Simulation summary

At the HSE level, a vacancy on the hafnium sublattice paired with a tungsten-on-hafnium substitution in monoclinic hafnia (space group P2_1/c, monoclinic) (N↑ − N↓ equivalent to 0 μB at q = 0 and 1 μB at q = -1) (remark: one charge is never the lowest (negative U); one vibration describes it poorly; such values missed their lab check) shows an effective vibrational quantum ħΩ at charge 0 along the generalized coordinate Q between charge states 0 and -1 of 60 meV, a Huang–Rhys factor in charge state -1, starting from the geometry of charge state 0 of 92 and an effective vibrational quantum ħΩ at charge -1 along the generalized coordinate Q between charge states 0 and -1 of 32 meV. At the r²SCAN level, the hydrogen interstitial in C-type yttria (total spin moment of 1 μB in the 0 charge state and 0 μB in the -1 charge state, with a metastable structure in the 0 charge state) (remark: one charge is never the lowest (negative U); such values missed their lab check) shows an effective vibrational quantum ħΩ at charge 0 along the generalized coordinate Q between charge states 0 and -1 of 30 meV, a lattice relaxation energy in charge state -1, starting from the relaxed structure of charge state 0 of 1.34 eV, a Huang–Rhys factor in charge state -1, starting from the geometry of charge state 0 of 35, an effective vibrational quantum ħΩ at charge -1 along the generalized coordinate Q between charge states 0 and -1 of 34 meV and a full width at half maximum of the emission band at 0 K for electron capture at charge 0 of 0.57 eV.